Computed values

With rev-vdW-DF2, we obtain for the band of the Mo-C stretch of C bonded to Mo and O (mixed with the skeletal bend at C bonded to Mo and O; the higher in wavenumber of 2 such; one mode per cell) at the reacting site after the step Mo(CO)6 → Mo(CO)5* + CO on α-cristobalite SiO<sub>2</sub>(101) with a single-silanol density of 4.9 nm⁻² (cell covering 1.6 square nanometres) (remark: the product may have lower forms) a ⟨d⟩ of the stretching bonds of 1.965 Å.
With r2SCAN+rVV10, we obtain for the band of the Si-Si stretch of SiH2 bonded to two Si (mixed with the Si-Si stretch of SiH3 bonded to Si; motion of the slab's own bonds; one mode per cell) at the reacting site after the step Si2H6(g) → Si2H5* + H* (at the two atoms of one dimer (bare Si and bare Si)) on clean Si0.25Ge0.75(001)-2×1 (cell covering 2.5 square nanometres) (remark: the product may have lower forms) a ⟨d⟩ of the stretching bonds of 2.336 Å, a bond-parallel Cartesian force constant k<sub>∥</sub> between the two bonded atoms of 8.9 eV/Å² and a relative weight of the specified vibration in the band of 46 %.
With r2SCAN+rVV10, we obtain for the band of the Si-B stretch of BH2 bonded to Ge and Si (mixed with the skeletal bend at Ge bonded to B and two Si; motion of the slab's own bonds; one mode per cell) at the reacting site after the step BH3(g) → BH2* + H* (at the two atoms of one dimer (bare Si and bare Ge)) on Si(001)-2×1 with all other surface sites capped by H (cell covering 2.4 square nanometres) (remark: the product may have lower forms) a ⟨d⟩ of the stretching bonds of 2.082 Å, a bond-parallel Cartesian force constant k<sub>∥</sub> between the two bonded atoms of 5.3 eV/Å² and a relative weight of the specified vibration in the band of 62 %.
With r2SCAN+rVV10, we obtain for the band of the C-C stretch of CH3 bonded to C (mixed with the N-C stretch of CH3 bonded to N; the higher in wavenumber of 2 such; one mode per cell) at the reacting site after the step O-H* + Hf(NEtMe)4 → O-Hf(NEtMe)3* + HNEtMe on dimerized Ge(100)-(2×1) slab with one Ge–OH and one Ge–H bond per dimer (all Ge–OH on the same side of the row) (cell covering 1.3 square nanometres) (remark: the product may have lower forms) a ⟨d⟩ of the stretching bonds of 1.515 Å, a bond-parallel Cartesian force constant k<sub>∥</sub> between the two bonded atoms of 19.4 eV/Å² and a relative weight of the specified vibration in the band of 37 %.